Relaxed structures from a DFT study of interstitial Al at the Σ5 (210)[001] symmetric tilt grain boundary in rock-salt TiN

They can include metastable forms and reference structures, such as a clean host or a free molecule. Learned potentials proposed many of the starting structures, and made any amorphous part.

A slab (1 Al, 104 N and 104 Ti atoms), relaxed in r2SCAN with the first 24 atoms held:
209
Lattice="8.4644 0 0 0 9.4634 0 0 0 37.59" pbc="T T F"
N 0.002 2.404 16.917
N 4.234 2.404 16.917
N 2.118 7.136 16.917
N 6.35 7.136 16.917
Ti 0.002 4.137 17.78
Ti 4.234 4.137 17.78
N 2.118 4.226 17.819
N 6.35 4.226 17.819
Ti 2.118 8.869 17.78
Ti 6.35 8.869 17.78
N 0.002 8.958 17.819
N 4.234 8.958 17.819
Ti 2.118 4.101 19.817
Ti 6.35 4.101 19.817
N 0.002 4.18 19.779
N 4.234 4.18 19.779
Ti 0.002 8.833 19.817
Ti 4.234 8.833 19.817
N 2.118 8.911 19.779
N 6.35 8.911 19.779
N 2.118 2.36 20.672
N 6.35 2.36 20.672
N 0.002 7.091 20.672
N 4.234 7.091 20.672
N 2.113 0.587 6.495
N 6.345 0.587 6.495
N 4.229 5.319 6.495
N 8.461 5.319 6.495
Ti 4.228 0.621 6.675
Ti 8.46 0.621 6.675
Ti 2.112 5.353 6.675
Ti 6.344 5.353 6.675
N 4.229 2.356 7.43
N 8.461 2.356 7.43
N 2.113 7.088 7.43
N 6.345 7.088 7.43
Ti 2.112 2.288 7.565
Ti 6.345 2.288 7.565
Ti 4.228 7.02 7.565
Ti 8.461 7.02 7.565
Ti 4.229 4.177 8.28
Ti 8.461 4.177 8.28
N 2.113 4.292 8.341
N 6.345 4.292 8.341
Ti 2.112 8.909 8.28
Ti 6.345 8.909 8.28
N 4.229 9.024 8.341
N 8.461 9.024 8.341
N 2.113 1.429 9.331
N 6.345 1.429 9.331
N 4.229 6.161 9.331
N 8.461 6.161 9.331
Ti 4.229 1.436 9.386
Ti 8.461 1.436 9.386
Ti 2.113 6.168 9.386
Ti 6.345 6.168 9.386
Ti 2.113 3.397 10.249
Ti 6.346 3.397 10.249
Ti 4.229 8.129 10.249
Ti 8.461 8.129 10.249
N 4.229 3.343 10.268
N 8.461 3.343 10.268
N 2.113 8.075 10.268
N 6.345 8.075 10.268
Ti 2.113 0.506 11.206
Ti 6.346 0.506 11.206
Ti 4.229 5.238 11.206
Ti 8.462 5.238 11.206
N 4.23 0.502 11.26
N 8.462 0.502 11.26
N 2.114 5.234 11.26
N 6.346 5.234 11.26
N 2.114 2.398 12.163
Ti 4.23 2.395 12.173
N 6.346 2.398 12.163
Ti 8.462 2.395 12.173
Ti 2.114 7.126 12.173
N 4.23 7.13 12.163
Ti 6.346 7.126 12.173
N 8.462 7.13 12.163
Ti 2.115 4.282 13.138
N 4.231 4.292 13.082
Ti 6.347 4.282 13.138
N 8.463 4.292 13.082
N 2.115 9.024 13.082
Ti 4.231 9.014 13.138
N 6.347 9.024 13.082
Ti 8.463 9.014 13.138
Ti 2.115 1.413 14.068
Ti 6.348 1.413 14.069
N 4.231 1.459 14.07
N 8.463 1.459 14.07
Ti 4.231 6.145 14.069
Ti 8.463 6.145 14.069
N 2.115 6.191 14.07
N 6.347 6.191 14.07
Ti 0 3.375 14.971
N 2.116 3.356 15.014
Ti 4.232 3.375 14.971
N 6.348 3.356 15.014
N 0 8.087 15.014
Ti 2.116 8.107 14.971
N 4.232 8.087 15.014
Ti 6.348 8.107 14.971
N 2.116 0.501 15.995
N 6.349 0.501 15.995
Ti 0.001 0.594 16.032
Ti 4.233 0.594 16.032
N 0 5.232 15.995
N 4.232 5.232 15.995
Ti 2.117 5.326 16.032
Ti 6.349 5.326 16.032
Ti 2.117 2.451 16.754
Ti 6.349 2.451 16.754
Ti 0.001 7.183 16.755
Ti 4.233 7.183 16.755
Ti 0.002 2.41 20.838
Ti 4.234 2.41 20.838
Ti 2.118 7.142 20.836
Ti 6.35 7.142 20.837
N 0.002 0.457 21.599
N 4.234 0.457 21.599
Ti 2.118 0.553 21.563
Ti 6.351 0.554 21.563
N 2.118 5.187 21.598
N 6.35 5.188 21.598
Ti 0.003 5.287 21.561
Ti 4.234 5.286 21.561
N 0.003 3.311 22.578
Ti 2.118 3.327 22.621
N 4.234 3.311 22.578
Ti 6.35 3.329 22.62
N 2.118 8.043 22.58
N 6.351 8.043 22.579
Ti 0.002 8.064 22.626
Ti 4.234 8.064 22.626
Ti 0 1.368 23.524
N 2.118 1.414 23.524
Ti 4.238 1.368 23.525
N 6.351 1.412 23.526
N 0.003 6.146 23.521
Ti 2.119 6.101 23.517
N 4.234 6.146 23.521
Ti 6.351 6.1 23.519
Ti 0.004 4.236 24.452
N 2.119 4.247 24.507
Ti 4.234 4.236 24.452
N 6.351 4.246 24.508
N 0.002 8.979 24.514
Ti 2.119 8.971 24.462
N 4.236 8.979 24.514
Ti 6.351 8.964 24.455
N 0.005 2.347 25.429
Ti 2.119 2.347 25.422
N 4.234 2.347 25.429
Ti 6.352 2.35 25.429
Ti 0.005 7.081 25.422
N 2.119 7.087 25.428
Ti 4.233 7.081 25.423
N 6.351 7.088 25.431
N 2.119 0.458 26.338
N 0.003 5.187 26.327
N 4.235 5.186 26.328
Ti 4.241 0.456 26.392
N 6.351 0.459 26.353
Ti 8.462 0.456 26.393
Ti 2.119 5.198 26.377
Ti 6.351 5.204 26.372
Ti 0.01 3.344 27.335
N 2.119 3.288 27.311
Ti 4.229 3.344 27.335
N 6.352 3.288 27.291
N 0.004 8.035 27.332
N 4.235 8.035 27.332
Ti 2.119 8.085 27.343
Ti 6.352 8.079 27.36
Ti 2.121 1.38 28.222
Ti 0.009 6.129 28.202
N 2.12 6.12 28.248
Ti 4.231 6.128 28.203
N 0 1.396 28.277
N 4.24 1.396 28.277
Ti 6.351 1.404 28.254
N 6.352 6.117 28.26
N 0.011 4.245 29.218
N 4.229 4.246 29.218
Ti 6.352 4.16 29.174
Ti 2.12 4.12 29.268
Ti 0.001 8.866 29.335
Ti 4.239 8.866 29.335
N 2.12 8.973 29.258
N 6.353 8.967 29.287
Ti 2.12 6.978 30.015
Ti 0.019 2.269 30.104
Ti 4.221 2.27 30.104
Ti 6.352 6.932 30.054
N 2.12 2.311 30.171
N 6.352 2.375 30.178
N 0.001 7.025 30.167
N 4.239 7.024 30.167
Ti 2.121 0.573 30.93
Ti 0.079 5.236 30.917
Ti 4.162 5.235 30.917
Ti 6.353 0.597 30.955
N 0.017 0.521 31.083
N 4.223 0.522 31.083
N 2.12 5.243 31.067
N 6.353 5.227 31.095
Al 6.351 3.515 31.929

A slab (104 N and 104 Ti atoms), relaxed in r2SCAN with the first 24 atoms held:
208
Lattice="8.4644 0 0 0 9.4634 0 0 0 37.59" pbc="T T F"
N 0.002 2.404 16.917
N 4.234 2.404 16.917
N 2.118 7.136 16.917
N 6.35 7.136 16.917
Ti 0.002 4.137 17.78
Ti 4.234 4.137 17.78
N 2.118 4.226 17.819
N 6.35 4.226 17.819
Ti 2.118 8.869 17.78
Ti 6.35 8.869 17.78
N 0.002 8.958 17.819
N 4.234 8.958 17.819
Ti 2.118 4.101 19.817
Ti 6.35 4.101 19.817
N 0.002 4.18 19.779
N 4.234 4.18 19.779
Ti 0.002 8.833 19.817
Ti 4.234 8.833 19.817
N 2.118 8.911 19.779
N 6.35 8.911 19.779
N 2.118 2.36 20.672
N 6.35 2.36 20.672
N 0.002 7.091 20.672
N 4.234 7.091 20.672
N 2.118 0.586 6.494
N 6.35 0.586 6.494
N 0.002 5.317 6.494
N 4.234 5.317 6.494
Ti 0.002 0.62 6.674
Ti 4.234 0.62 6.674
Ti 2.118 5.352 6.674
Ti 6.35 5.352 6.674
N 0.002 2.355 7.429
N 4.234 2.355 7.429
N 2.118 7.087 7.429
N 6.35 7.087 7.429
Ti 2.118 2.287 7.564
Ti 6.35 2.287 7.564
Ti 0.002 7.019 7.564
Ti 4.234 7.019 7.564
Ti 0.002 4.175 8.279
Ti 4.234 4.175 8.279
N 2.118 4.291 8.341
N 6.35 4.291 8.341
Ti 2.118 8.907 8.279
Ti 6.35 8.907 8.279
N 0.002 9.022 8.341
N 4.234 9.022 8.341
N 2.118 1.428 9.331
N 6.35 1.428 9.331
N 0.002 6.16 9.331
N 4.234 6.16 9.331
Ti 0.002 1.434 9.385
Ti 4.234 1.434 9.385
Ti 2.118 6.166 9.385
Ti 6.35 6.166 9.385
Ti 2.118 3.396 10.248
Ti 6.35 3.396 10.248
Ti 0.002 8.128 10.248
Ti 4.234 8.128 10.248
N 0.001 3.341 10.267
N 4.234 3.341 10.267
N 2.117 8.073 10.267
N 6.35 8.073 10.267
Ti 2.117 0.505 11.206
Ti 6.349 0.505 11.206
Ti 0.001 5.237 11.206
Ti 4.233 5.237 11.206
N 0.001 0.501 11.26
N 4.234 0.501 11.26
N 2.117 5.233 11.26
N 6.35 5.233 11.26
Ti 0.002 2.394 12.173
N 2.117 2.397 12.162
Ti 4.234 2.394 12.173
N 6.35 2.397 12.162
N 0.001 7.129 12.162
Ti 2.118 7.125 12.173
N 4.234 7.129 12.162
Ti 6.35 7.125 12.173
N 0.002 4.291 13.081
Ti 2.118 4.281 13.137
N 4.234 4.291 13.081
Ti 6.35 4.281 13.137
Ti 0.002 9.013 13.137
N 2.118 9.023 13.081
Ti 4.234 9.013 13.137
N 6.35 9.023 13.081
Ti 2.118 1.412 14.069
Ti 6.35 1.413 14.069
N 0.001 1.458 14.07
N 4.233 1.458 14.07
Ti 0.001 6.144 14.069
Ti 4.234 6.144 14.069
N 2.117 6.19 14.07
N 6.349 6.19 14.07
Ti 0.001 3.374 14.971
N 2.118 3.355 15.013
Ti 4.234 3.374 14.971
N 6.35 3.355 15.014
N 0.002 8.087 15.014
Ti 2.117 8.106 14.971
N 4.234 8.087 15.013
Ti 6.349 8.106 14.971
N 2.117 0.5 15.995
N 6.35 0.5 15.995
Ti 0.002 0.594 16.032
Ti 4.234 0.594 16.032
N 0.001 5.232 15.995
N 4.234 5.232 15.995
Ti 2.118 5.326 16.032
Ti 6.35 5.326 16.032
Ti 2.118 2.451 16.754
Ti 6.35 2.451 16.754
Ti 0.001 7.183 16.754
Ti 4.234 7.183 16.754
Ti 0.002 2.411 20.836
Ti 4.234 2.411 20.836
Ti 2.118 7.142 20.836
Ti 6.35 7.142 20.836
N 0.002 0.456 21.598
N 4.234 0.456 21.598
Ti 2.118 0.554 21.563
Ti 6.35 0.555 21.563
N 2.118 5.188 21.598
N 6.35 5.188 21.598
Ti 0.002 5.286 21.563
Ti 4.234 5.286 21.563
N 0.002 3.31 22.579
Ti 2.118 3.328 22.622
N 4.234 3.31 22.579
Ti 6.35 3.328 22.622
N 2.118 8.042 22.579
N 6.35 8.042 22.579
Ti 0.002 8.06 22.622
Ti 4.234 8.06 22.622
Ti 0.002 1.366 23.521
N 2.118 1.413 23.523
Ti 4.234 1.366 23.522
N 6.35 1.413 23.523
N 0.002 6.144 23.523
Ti 2.118 6.098 23.521
N 4.234 6.144 23.523
Ti 6.351 6.098 23.522
Ti 0.003 4.235 24.455
N 2.119 4.246 24.511
Ti 4.235 4.235 24.455
N 6.351 4.245 24.511
N 0.003 8.977 24.511
Ti 2.119 8.967 24.455
N 4.235 8.977 24.511
Ti 6.351 8.966 24.455
Ti 2.119 2.347 25.42
Ti 6.351 2.347 25.419
N 0.003 2.351 25.429
N 4.235 2.351 25.429
Ti 0.003 7.079 25.42
N 2.119 7.083 25.429
Ti 4.235 7.079 25.42
N 6.351 7.083 25.43
N 2.119 0.454 26.333
N 6.351 0.454 26.333
N 0.003 5.186 26.332
N 4.235 5.186 26.332
Ti 0.002 0.459 26.387
Ti 4.235 0.459 26.387
Ti 2.119 5.191 26.386
Ti 6.351 5.191 26.386
Ti 0.003 3.349 27.344
N 2.119 3.295 27.324
Ti 4.235 3.349 27.344
N 6.351 3.295 27.325
N 0.003 8.027 27.325
N 4.235 8.027 27.325
Ti 2.119 8.081 27.344
Ti 6.351 8.082 27.344
Ti 2.119 1.388 28.207
Ti 6.351 1.387 28.207
Ti 0.003 6.119 28.207
Ti 4.236 6.119 28.207
N 0.003 1.381 28.262
N 4.236 1.381 28.262
N 2.119 6.113 28.261
N 6.352 6.112 28.262
Ti 2.119 4.128 29.311
Ti 6.352 4.128 29.312
N 0.004 4.244 29.251
N 4.235 4.244 29.251
Ti 0.004 8.86 29.313
Ti 4.235 8.86 29.313
N 2.119 8.976 29.252
N 6.352 8.976 29.252
Ti 0.003 2.24 30.028
Ti 4.236 2.24 30.028
Ti 2.119 6.971 30.028
Ti 6.352 6.972 30.029
N 2.119 2.308 30.163
N 6.352 2.308 30.162
N 0.004 7.039 30.163
N 4.235 7.039 30.163
Ti 2.12 0.573 30.918
Ti 6.352 0.573 30.918
Ti 0.004 5.304 30.918
Ti 4.235 5.304 30.918
N 0.004 0.539 31.098
N 4.236 0.539 31.098
N 2.12 5.269 31.098
N 6.352 5.27 31.097
